{"compound": "bixbyite In₂O₃", "system": "Vac_In–Mg_In pair, charge -1, spin 1/2, on the In site with 6 O at a mean 2.18 Å and the In site with 6 O at a mean 2.19 Å, about C1 symmetry, nucleus: In with 6 O at 2.11 to 2.47 Å, 2.47 Å from the atom with the most spin", "method": "DD-PBE0 on HSE06 geometries", "remark": "the isotropic part lacks core polarization", "isotropic ¹¹⁵In hyperfine coupling a [MHz]": -36.2, "axial ¹¹⁵In hyperfine coupling b (A∥ = a + 2b) [MHz]": -0.43}
{"compound": "InGaZnO4", "space_group": "P2/m", "system": "Cr on Ga's site, Ga and Zn ordered in rows, charge 0, spin 3/2, about Cs symmetry, nucleus: In with 6 O at 2.15 to 2.21 Å, 3.63 Å from the atom with the most spin, mean of 2 alike", "method": "DD-PBE0 on HSE06 geometries", "remark": "the isotropic part lacks core polarization", "isotropic ¹¹⁵In hyperfine coupling a [MHz]": 14.8, "axial ¹¹⁵In hyperfine coupling b (A∥ = a + 2b) [MHz]": 0.84}